{"formula": "the gas-phase dissociative electron attachment e⁻ + TiF2(NMe2) → TiF2⁻ + NMe2", "xc": "r2SCAN-D4//ωB97X-D3(BJ)", "remark": "not checked against measurements", "0 K thermochemical threshold energy [eV]": 2.83}
{"formula": "gas-phase reaction e + CHCl3 → CHCl2 + Cl⁺ + 2e", "xc": "CCSD(T)//ωB97X-D3(BJ)", "0 K thermochemical threshold energy [eV]": 16.03}